[HSE06 with independent particles, at long wavelengths] SrTiO3 [R-3c], wavelength: 193: long-wavelength refractive index (HSE06-IPA) = 2.16, HSE06 independent-particle birefringence in the long-wavelength limit = 0.002; vs experimental value: SrTiO3 (cubic, Pm-3m): refractive index = 2.409 (at 589 nm, synthetic); SrTiO3 (phase not stated): size of the birefringence = 0.0024 (single crystal, fully 18O-substituted, approximate low-temperature maximum, under 1.40 kV/cm along [110], rotating analyzer)
[HSE06 with independent particles, at long wavelengths] ScSiTe3 [R-3], wavelength: 500: long-wavelength refractive index (HSE06-IPA) = 3.09, HSE06 independent-particle birefringence in the long-wavelength limit = 0.280
[HSE06 with independent particles, at long wavelengths] YAgO2 [P2/c], wavelength: 193: long-wavelength refractive index (HSE06-IPA) = 2.04, HSE06 independent-particle birefringence in the long-wavelength limit = 0.084
[HSE06 with independent particles, at long wavelengths] BaNiF6 [R-3m], wavelength: 193: long-wavelength refractive index (HSE06-IPA) = 1.72, HSE06 independent-particle birefringence in the long-wavelength limit = 0.028
[HSE06 with independent particles, at long wavelengths] Al4GeSiTe2 [I-42m], wavelength: 193: long-wavelength refractive index (HSE06-IPA) = 3.03, HSE06 independent-particle birefringence in the long-wavelength limit = 0.034
[HSE06 with independent particles, at long wavelengths] BaLa2MnS5 [I4/mcm], wavelength: 193: long-wavelength refractive index (HSE06-IPA) = 2.43, HSE06 independent-particle birefringence in the long-wavelength limit = 0.001
[HSE06 with independent particles, at long wavelengths] CsSi8H [P2/m], wavelength: 193: long-wavelength refractive index (HSE06-IPA) = 3.06, HSE06 independent-particle birefringence in the long-wavelength limit = 0.160
[HSE06 with independent particles, at long wavelengths] ZnGaSbTe [R3m], wavelength: 248: long-wavelength refractive index (HSE06-IPA) = 3.08, HSE06 independent-particle birefringence in the long-wavelength limit = 0.047
[HSE06 with independent particles, at long wavelengths] MoO3 [Pbcm], wavelength: 193: long-wavelength refractive index (HSE06-IPA) = 2.28, HSE06 independent-particle birefringence in the long-wavelength limit = 0.212; vs experimental value: MoO3 (Pnma): refractive index = 2.3
[HSE06 with independent particles, at long wavelengths] PbCm2S4 [I-42d], wavelength: 193: long-wavelength refractive index (HSE06-IPA) = 2.88, HSE06 independent-particle birefringence in the long-wavelength limit = 0.038
[HSE06 with independent particles, at long wavelengths] α-MnTe, wavelength: 248: long-wavelength refractive index (HSE06-IPA) = 3.18, HSE06 independent-particle birefringence in the long-wavelength limit = 0.028; vs experimental value: refractive index = 3.26 (at 589 nm)
[HSE06 with independent particles, at long wavelengths] TlScS2 [P6_3/mmc], wavelength: 248: long-wavelength refractive index (HSE06-IPA) = 2.68, HSE06 independent-particle birefringence in the long-wavelength limit = 0.126
[HSE06 with independent particles, at long wavelengths] PdO2 [Pnnm], wavelength: 248: long-wavelength refractive index (HSE06-IPA) = 3.22, HSE06 independent-particle birefringence in the long-wavelength limit = 0.194
[HSE06 with independent particles, at long wavelengths] CuZn2AlTe4 [I-42m], wavelength: 248: long-wavelength refractive index (HSE06-IPA) = 2.69, HSE06 independent-particle birefringence in the long-wavelength limit = 0.005
[HSE06 with independent particles, at long wavelengths] BaHfS3 [Pnma], wavelength: 248: long-wavelength refractive index (HSE06-IPA) = 2.62, HSE06 independent-particle birefringence in the long-wavelength limit = 0.006
[HSE06 with independent particles, at long wavelengths] FeCrWO6 [P312], wavelength: 193: long-wavelength refractive index (HSE06-IPA) = 2.47, HSE06 independent-particle birefringence in the long-wavelength limit = 0.003
[HSE06 with independent particles, at long wavelengths] InZrF5 [Cmce], wavelength: 193: long-wavelength refractive index (HSE06-IPA) = 1.75, HSE06 independent-particle birefringence in the long-wavelength limit = 0.035
[HSE06 with independent particles, at long wavelengths] CuAl2GeSiAs5 [C2], wavelength: 193: long-wavelength refractive index (HSE06-IPA) = 3.22, HSE06 independent-particle birefringence in the long-wavelength limit = 0.006
[HSE06 with independent particles, at long wavelengths] GeSe [P63mc], wavelength: 248: long-wavelength refractive index (HSE06-IPA) = 2.42, HSE06 independent-particle birefringence in the long-wavelength limit = 0.464; vs experimental value: GeSe (Pnma): refractive index = 4.25 (at 589 nm)
[HSE06 with independent particles, at long wavelengths] CuSc2AsSe2 [R3m], wavelength: 248: long-wavelength refractive index (HSE06-IPA) = 3.24, HSE06 independent-particle birefringence in the long-wavelength limit = 0.023
[HSE06 with independent particles, at long wavelengths] ZnAl2Te4 [I-42m], wavelength: 193: long-wavelength refractive index (HSE06-IPA) = 2.64, HSE06 independent-particle birefringence in the long-wavelength limit = 0.017
[HSE06 with independent particles, at long wavelengths] Pb4CuSe4Br [P3m1], wavelength: 248: long-wavelength refractive index (HSE06-IPA) = 3.40, HSE06 independent-particle birefringence in the long-wavelength limit = 0.123
[HSE06 with independent particles, at long wavelengths] AgZn2InTe4 [I-42m], wavelength: 248: long-wavelength refractive index (HSE06-IPA) = 2.75, HSE06 independent-particle birefringence in the long-wavelength limit = 0.006
[HSE06 with independent particles, at long wavelengths] CsF3 [R-3m], wavelength: 193: long-wavelength refractive index (HSE06-IPA) = 1.79, HSE06 independent-particle birefringence in the long-wavelength limit = 0.951
[HSE06 with independent particles, at long wavelengths] TlMnBr3 [Pnma], wavelength: 193: long-wavelength refractive index (HSE06-IPA) = 2.09, HSE06 independent-particle birefringence in the long-wavelength limit = 0.013
[HSE06 with independent particles, at long wavelengths] ScNbO4 [P2_1], wavelength: 193: long-wavelength refractive index (HSE06-IPA) = 2.12, HSE06 independent-particle birefringence in the long-wavelength limit = 0.144
[HSE06 with independent particles, at long wavelengths] Mg3CdS4 [Pm-3m], wavelength: 193: long-wavelength refractive index (HSE06-IPA) = 2.33, HSE06 independent-particle birefringence in the long-wavelength limit = 0.000
[HSE06 with independent particles, at long wavelengths] ZrOS [P213], wavelength: 155: long-wavelength refractive index (HSE06-IPA) = 2.51, HSE06 independent-particle birefringence in the long-wavelength limit = 0.000
[HSE06 with independent particles, at long wavelengths] Ti3SnO7 [P2_1/m], wavelength: 193: long-wavelength refractive index (HSE06-IPA) = 2.29, HSE06 independent-particle birefringence in the long-wavelength limit = 0.076
[HSE06 with independent particles, at long wavelengths] PtGaSnIrS2 [P21], wavelength: 248: long-wavelength refractive index (HSE06-IPA) = 3.70, HSE06 independent-particle birefringence in the long-wavelength limit = 0.174
[HSE06 with independent particles, at long wavelengths] alpha-Fe2O3 [R-3c], wavelength: 193: long-wavelength refractive index (HSE06-IPA) = 2.28, HSE06 independent-particle birefringence in the long-wavelength limit = 0.112; vs experimental value: refractive index = 3.22 (hematite, at 589 nm), size of the birefringence = 0.28 (hematite, at 589 nm, uniaxial negative)
[HSE06 with independent particles, at long wavelengths] MnAl3Sb3Se [R3m], wavelength: 248: long-wavelength refractive index (HSE06-IPA) = 2.88, HSE06 independent-particle birefringence in the long-wavelength limit = 0.037